Simulation summary

amorphous indium gallium zinc oxide with an atomic ratio of In:Ga:Zn = 2:3:1, O atom (bonded to 2 In and 2 Ga; 3.32 Å from the defect) at interstitial H (charge +1; as a hydroxyl; nearest metals Ga at 2.6 Å, In at 2.7 Å, In at 2.7 Å, Zn at 3.2 Å and Ga at 3.2 Å) by DFT-r2SCAN (remark: not checked against measurements; a learned potential made the glass; includes a lasting rearrangement of the glass; without the cell's charged background, about 0.2 eV higher per unit of positive charge; with the core hole its sign may differ) => initial-state O 1s binding-energy shift (relative to its element's mean in the defect-free film) 1.14 eV, initial-state O 1s binding-energy shift (relative to the same atom without the defect) 0.38 eV
amorphous In-Zn-O with In:Zn = 2:1, O atom (bonded to 1 In and 3 Zn; 3.19 Å from the defect) at interstitial H (charge -1; as a hydroxyl; nearest metals In at 2.4 Å, In at 2.6 Å, Zn at 2.7 Å, Zn at 2.7 Å and In at 2.8 Å) by DFT-r2SCAN (remark: not checked against measurements; a learned potential made the glass; it may ionize in a larger cell; metals trap two of the electrons, and in HSE06 such forms are almost never as stable as charge +1; without the cell's charged background, about 0.2 eV higher per unit of positive charge; with the core hole its sign may differ) => initial-state O 1s binding-energy shift (relative to its element's mean in the defect-free film) -0.03 eV, initial-state O 1s binding-energy shift (relative to the same atom without the defect) 0.05 eV
amorphous indium gallium zinc oxide with an atomic ratio of In:Ga:Zn = 3:1:1, O atom (bonded to 2 In and 2 Zn; 3.28 Å from the defect) at interstitial H (charge -1; as a hydroxyl; nearest metals Ga at 2.5 Å, In at 2.6 Å, In at 2.7 Å, Zn at 2.8 Å and In at 2.8 Å) by DFT-r2SCAN (remark: not checked against measurements; a learned potential made the glass; it may ionize in a larger cell; metals trap two of the electrons, and in HSE06 such forms are almost never as stable as charge +1; without the cell's charged background, about 0.2 eV higher per unit of positive charge; with the core hole its sign may differ) => initial-state O 1s binding-energy shift (relative to its element's mean in the defect-free film) 0.06 eV, initial-state O 1s binding-energy shift (relative to the same atom without the defect) 0.20 eV
amorphous indium gallium zinc oxide with an atomic ratio of In:Ga:Zn = 1:3:6, O atom (bonded to 1 Ga and 2 Zn; 2.71 Å from the defect) at an O vacancy holding two H (charge 0; as two H on metals; the missing O was bonded to 2 Ga and 1 Zn; nearest metals Ga at 1.8 Å, Ga at 1.9 Å, Zn at 2.5 Å, Ga at 2.6 Å and Zn at 3.2 Å) by DFT-r2SCAN (remark: not checked against measurements; a learned potential made the glass; with the core hole its sign may differ) => initial-state O 1s binding-energy shift (relative to its element's mean in the defect-free film) -0.19 eV, initial-state O 1s binding-energy shift (relative to the same atom without the defect) -0.01 eV
amorphous In-Ga-O with In:Ga = 1:2, O atom (bonded to 1 In and 2 Ga; 3.34 Å from the defect) (the higher in shift of 2 such) at an O vacancy (charge 0; the missing O was bonded to 3 In and 1 Ga; nearest metals In at 1.7 Å, Ga at 2.1 Å, In at 2.3 Å, In at 2.4 Å and Ga at 3.0 Å) by DFT-r2SCAN (remark: not checked against measurements; a learned potential made the glass; with the core hole its sign may differ) => initial-state O 1s binding-energy shift (relative to its element's mean in the defect-free film) -0.39 eV, initial-state O 1s binding-energy shift (relative to the same atom without the defect) -0.17 eV
amorphous Ga-Zn-O with Ga:Zn = 2:1, O atom (bonded to 2 Ga and 1 Zn; 3.88 Å from the defect) at an O vacancy with one H 3.6 Å away (charge -1; as H on metal; the missing O was bonded to 2 Ga and 1 Zn; the metals nearest to the vacant site are Ga at 1.5 Å, Ga at 1.6 Å, Zn at 2.1 Å, Ga at 3.2 Å and Ga at 3.2 Å) by DFT-r2SCAN (remark: not checked against measurements; a learned potential made the glass; metals trap two of the electrons; includes a lasting rearrangement of the glass; without the cell's charged background, about 0.2 eV higher per unit of positive charge; with the core hole its sign may differ) => initial-state O 1s binding-energy shift (relative to its element's mean in the defect-free film) 0.09 eV, initial-state O 1s binding-energy shift (relative to the same atom without the defect) -0.17 eV
amorphous Ga-Zn-O with Ga:Zn = 1:2, O atom (bonded to 4 Zn; 3.86 Å from the defect) at interstitial H (charge -1; as a hydroxyl; nearest metals Ga at 2.4 Å, Ga at 2.6 Å, Zn at 2.6 Å, Zn at 2.8 Å and Zn at 3.0 Å) by DFT-r2SCAN (remark: not checked against measurements; a learned potential made the glass; metals trap two of the electrons, and in HSE06 such forms are almost never as stable as charge +1; without the cell's charged background, about 0.2 eV higher per unit of positive charge; with the core hole its sign may differ) => initial-state O 1s binding-energy shift (relative to its element's mean in the defect-free film) 0.14 eV, initial-state O 1s binding-energy shift (relative to the same atom without the defect) 0.07 eV
amorphous In-Ga-O with In:Ga = 1:5, O atom (bonded to 1 In and 2 Ga; 3.72 Å from the defect) at an O vacancy with one H 3.0 Å away (charge -1; as H on metal; the missing O was bonded to 3 Ga; the metals nearest to the vacant site are Ga at 1.4 Å, Ga at 1.7 Å, Ga at 2.2 Å, Ga at 3.5 Å and Ga at 3.5 Å) by DFT-r2SCAN (remark: not checked against measurements; a learned potential made the glass; metals trap two of the electrons, and in HSE06 such forms are almost never as stable as charge +1; includes a lasting rearrangement of the glass; without the cell's charged background, about 0.2 eV higher per unit of positive charge; with the core hole its sign may differ) => initial-state O 1s binding-energy shift (relative to its element's mean in the defect-free film) -0.39 eV, initial-state O 1s binding-energy shift (relative to the same atom without the defect) -0.02 eV
amorphous In-Ga-Zn oxide (In:Ga:Zn = 3:2:1), O atom (neighbours Ga at 1.81 Å (which has 4 O), Ga at 1.88 Å (5 O), In at 2.10 Å (6 O); 3.44 Å from the defect) at an O vacancy (charge 0; the missing O was bonded to 3 In and 1 Ga; nearest metals In at 1.9 Å, In at 2.1 Å, In at 2.4 Å, Ga at 2.4 Å and Ga at 3.7 Å) by DFT-r2SCAN (remark: not checked against measurements; a learned potential made the glass; it may ionize in a larger cell; with the core hole its sign may differ) => initial-state O 1s binding-energy shift (relative to its element's mean in the defect-free film) -1.05 eV, initial-state O 1s binding-energy shift (relative to the same atom without the defect) -0.46 eV
amorphous In-Ga oxide (In:Ga = 2:1), O atom (bonded to 3 In and 1 Ga; 3.24 Å from the defect) at an O vacancy (charge +2; the missing O was bonded to 2 In and 1 Ga; nearest metals Ga at 2.0 Å, In at 2.3 Å, In at 2.5 Å, Ga at 2.7 Å and In at 3.0 Å) by DFT-r2SCAN (remark: not checked against measurements; a learned potential made the glass; without the cell's charged background, about 0.2 eV higher per unit of positive charge; with the core hole its sign may differ) => initial-state O 1s binding-energy shift (relative to its element's mean in the defect-free film) 0.14 eV, initial-state O 1s binding-energy shift (relative to the same atom without the defect) 0.15 eV
amorphous In-Zn-O with In:Zn = 1:2, O atom (bonded to 4 Zn; 3.75 Å from the defect) at an O vacancy holding one H (charge -1; as H on metal; the missing O was bonded to 4 Zn; nearest metals Zn at 1.7 Å, Zn at 1.8 Å, Zn at 2.3 Å, Zn at 3.2 Å and Zn at 3.4 Å) by DFT-r2SCAN (remark: not checked against measurements; a learned potential made the glass; it may ionize in a larger cell; metals trap two of the electrons, and in HSE06 such forms are almost never as stable as charge +1; includes a lasting rearrangement of the glass; without the cell's charged background, about 0.2 eV higher per unit of positive charge; with the core hole its sign may differ) => initial-state O 1s binding-energy shift (relative to its element's mean in the defect-free film) 0.05 eV, initial-state O 1s binding-energy shift (relative to the same atom without the defect) -0.07 eV
amorphous indium gallium zinc oxide with an atomic ratio of In:Ga:Zn = 4:1:1, O atom (bonded to 3 In; 3.53 Å from the defect) at an O vacancy (charge 0; the missing O was bonded to 4 In; nearest metals In at 1.6 Å, In at 1.9 Å, In at 2.0 Å, In at 2.7 Å and In at 3.6 Å) by DFT-r2SCAN (remark: not checked against measurements; a learned potential made the glass; with the core hole its sign may differ) => initial-state O 1s binding-energy shift (relative to its element's mean in the defect-free film) -0.36 eV, initial-state O 1s binding-energy shift (relative to the same atom without the defect) 0.05 eV
amorphous Ga-Zn oxide (Ga:Zn = 5:1), O atom (bonded to 3 Ga; 3.34 Å from the defect) at an O vacancy with one H 3.9 Å away (charge +1; as H on metal; the missing O was bonded to 3 Ga; the metals nearest to the vacant site are Ga at 1.8 Å, Ga at 2.1 Å, Ga at 2.4 Å, Ga at 2.9 Å and Ga at 3.2 Å) by DFT-r2SCAN (remark: not checked against measurements; a learned potential made the glass; without the cell's charged background, about 0.2 eV higher per unit of positive charge; with the core hole its sign may differ) => initial-state O 1s binding-energy shift (relative to its element's mean in the defect-free film) -0.05 eV, initial-state O 1s binding-energy shift (relative to the same atom without the defect) -0.02 eV
amorphous indium gallium zinc oxide with an atomic ratio of In:Ga:Zn = 1:4:1, O atom (bonded to 3 In; 3.13 Å from the defect) at interstitial H (charge +1; as a hydroxyl; nearest metals Zn at 2.4 Å, In at 2.7 Å, In at 2.8 Å, Zn at 2.9 Å and Ga at 3.2 Å) by DFT-r2SCAN (remark: not checked against measurements; a learned potential made the glass; without the cell's charged background, about 0.2 eV higher per unit of positive charge; with the core hole its sign may differ) => initial-state O 1s binding-energy shift (relative to its element's mean in the defect-free film) -0.56 eV, initial-state O 1s binding-energy shift (relative to the same atom without the defect) 0.14 eV
amorphous Ga-Zn-O with Ga:Zn = 1:1, O atom (bonded to 3 Ga; 3.49 Å from the defect) at an O vacancy holding one H (charge -1; as H on metal; the missing O was bonded to 2 Ga and 1 Zn; nearest metals Ga at 1.2 Å, Ga at 1.8 Å, Zn at 2.1 Å, Ga at 3.4 Å and Ga at 3.7 Å) by DFT-r2SCAN (remark: not checked against measurements; a learned potential made the glass; metals trap two of the electrons; without the cell's charged background, about 0.2 eV higher per unit of positive charge; with the core hole its sign may differ) => initial-state O 1s binding-energy shift (relative to its element's mean in the defect-free film) -0.11 eV, initial-state O 1s binding-energy shift (relative to the same atom without the defect) -0.16 eV